We ran rev-vdW-DF2 on 2L InS with GaSe-type layers in antiparallel orientation and AbbA CbbC registry (stacking notation starts at the bottom, capitals mark anions) (remark: not checked against measurements) and found that its valence band edge referenced to the upper vacuum level is -6.281 eV and its CBM energy referenced to the top-surface vacuum level is -5.029 eV.